Computed values

r2SCAN predicts that the 13 non-hydroxyl O atoms (those within 4 Å of the defect) at interstitial H (charge -1; as a hydroxyl; nearest metals Zn at 2.3 Å, In at 2.5 Å, Zn at 2.6 Å, In at 2.8 Å and In at 2.8 Å) in amorphous In-Ga-Zn oxide (In:Ga:Zn = 2:1:3) (remark: not checked against measurements; a learned potential made the glass; it may ionize in a larger cell; metals trap two of the electrons, and in HSE06 such forms are almost never as stable as charge +1; without the cell's charged background, about 0.2 eV higher per unit of positive charge) has a mean initial-state O 1s binding-energy shift (relative to the same atoms without the defect) of 0.11 eV. r2SCAN gives the 12 O atoms (those within 4 Å of the defect) at an O vacancy holding one H (charge +1; as H on metal; the missing O was bonded to 3 Ga and 1 Zn; nearest metals Ga at 1.7 Å, Ga at 2.1 Å, Ga at 2.3 Å, Zn at 2.8 Å and Ga at 3.5 Å) in a-GaZnO (Ga:Zn = 5:1) (remark: not checked against measurements; a learned potential made the glass; without the cell's charged background, about 0.2 eV higher per unit of positive charge) a mean initial-state O 1s binding-energy shift (relative to the same atoms without the defect) of 0.33 eV. r2SCAN predicts that the 12 O atoms (those within 4 Å of the defect) at an O vacancy (charge 0; the missing O was bonded to 2 Ga and 1 Zn; nearest metals Ga at 1.4 Å, Ga at 1.7 Å, Zn at 2.3 Å, Ga at 3.1 Å and Ga at 3.1 Å) in amorphous Ga-Zn oxide (Ga:Zn = 2:1) (remark: not checked against measurements; a learned potential made the glass) has a mean initial-state O 1s binding-energy shift (relative to the same atoms without the defect) of 0.06 eV. r2SCAN predicts that the 10 non-hydroxyl O atoms (those within 4 Å of the defect) at interstitial H (charge -1; as a hydroxyl; nearest metals Zn at 2.5 Å, In at 2.6 Å, In at 2.6 Å, Zn at 2.7 Å and In at 2.9 Å) in a-InZnO (In:Zn = 2:1) (remark: not checked against measurements; a learned potential made the glass; it may ionize in a larger cell; metals trap two of the electrons, and in HSE06 such forms are almost never as stable as charge +1; includes a lasting rearrangement of the glass; without the cell's charged background, about 0.2 eV higher per unit of positive charge) has a mean initial-state O 1s binding-energy shift (relative to the same atoms without the defect) of 0.11 eV. PBEsol on HSE06 geometries gives the model's 2 O atoms bonded to two Al, one Ga and one Zn in the amorphous Al2O3 in a stack of bilayer of a-Al₂O₃ on top of a-InGa₃Zn₂O₈ (remark: atoms' shifts narrowly missed their lab check; one small model of the interface) a mean initial-state O 1s binding-energy shift (relative to the mean line inside the amorphous Al2O3) of 0.87 eV, a lowest initial-state O 1s binding-energy shift (relative to the mean line inside the amorphous Al2O3) of 0.73 eV and a highest initial-state O 1s binding-energy shift (relative to the mean line inside the amorphous Al2O3) of 1.01 eV. r2SCAN gives the 12 O atoms (those within 4 Å of the defect) at interstitial H (charge -1; as H on metal; nearest metals Ga at 1.6 Å, Zn at 2.4 Å, Ga at 2.8 Å, Zn at 2.9 Å and Ga at 3.0 Å) in amorphous In-Ga-Zn-O (In:Ga:Zn = 1:4:1) (remark: not checked against measurements; a learned potential made the glass; usually not the lowest form at this charge; without the cell's charged background, about 0.2 eV higher per unit of positive charge) a mean initial-state O 1s binding-energy shift (relative to the same atoms without the defect) of -0.19 eV. r2SCAN predicts that the 10 non-hydroxyl O atoms (those within 4 Å of the defect) at interstitial H (charge -1; as a hydroxyl; nearest metals In at 2.8 Å, In at 2.9 Å, Ga at 2.9 Å, In at 3.0 Å and In at 3.1 Å) in a-InGaO (In:Ga = 2:1) (remark: not checked against measurements; a learned potential made the glass; metals trap two of the electrons, and in HSE06 such forms are almost never as stable as charge +1; includes a lasting rearrangement of the glass; without the cell's charged background, about 0.2 eV higher per unit of positive charge) has a mean initial-state O 1s binding-energy shift (relative to the same atoms without the defect) of -0.05 eV. r2SCAN gives the 12 O atoms (those within 4 Å of the defect) at an O vacancy holding one H (charge +1; as H on metal; the missing O was bonded to 2 In and 2 Zn; nearest metals Zn at 1.9 Å, In at 2.1 Å, Zn at 2.6 Å, In at 3.0 Å and In at 3.6 Å) in a-InZnO (In:Zn = 1:1) (remark: not checked against measurements; a learned potential made the glass; without the cell's charged background, about 0.2 eV higher per unit of positive charge) a mean initial-state O 1s binding-energy shift (relative to the same atoms without the defect) of -0.01 eV. r2SCAN gives the 12 O atoms (those within 4 Å of the defect) at an O vacancy (charge +2; the missing O was bonded to 3 In; nearest metals In at 2.3 Å, In at 2.3 Å, In at 2.6 Å, In at 3.0 Å and In at 3.5 Å) in In₂O₃ (amorphous) (remark: not checked against measurements; a learned potential made the glass; includes a lasting rearrangement of the glass; without the cell's charged background, about 0.2 eV higher per unit of positive charge) a mean initial-state O 1s binding-energy shift (relative to the same atoms without the defect) of 0.13 eV. r2SCAN gives the 12 non-hydroxyl O atoms (those within 4 Å of the defect) at interstitial H (charge -1; as a hydroxyl; nearest metals Zn at 2.3 Å, Zn at 2.4 Å, Ga at 2.6 Å, In at 2.6 Å and In at 3.0 Å) in amorphous In-Ga-Zn-O (In:Ga:Zn = 1:3:2) (remark: not checked against measurements; a learned potential made the glass; metals trap two of the electrons, and in HSE06 such forms are almost never as stable as charge +1; without the cell's charged background, about 0.2 eV higher per unit of positive charge) a mean initial-state O 1s binding-energy shift (relative to the same atoms without the defect) of -0.02 eV. r2SCAN predicts that the 11 non-hydroxyl O atoms (those within 4 Å of the defect) at interstitial H (charge +1; as a hydroxyl; nearest metals In at 2.6 Å, Ga at 2.7 Å, In at 2.7 Å, In at 3.3 Å and In at 3.4 Å) in amorphous In-Ga-Zn-O (In:Ga:Zn = 10:1:1) (remark: not checked against measurements; a learned potential made the glass; includes a lasting rearrangement of the glass; without the cell's charged background, about 0.2 eV higher per unit of positive charge) has a mean initial-state O 1s binding-energy shift (relative to the same atoms without the defect) of 0.06 eV. r2SCAN gives the 20 non-hydroxyl O atoms (those within 4 Å of the defect) at an O vacancy holding two H (charge +2; as one H on metal and a hydroxyl; the missing O was bonded to 4 Zn; nearest metals Zn at 1.8 Å, Zn at 1.9 Å, Zn at 2.1 Å, Zn at 2.4 Å and Zn at 3.4 Å) in a-GaZnO (Ga:Zn = 1:2) (remark: not checked against measurements; a learned potential made the glass; without the cell's charged background, about 0.2 eV higher per unit of positive charge) a mean initial-state O 1s binding-energy shift (relative to the same atoms without the defect) of 0.07 eV.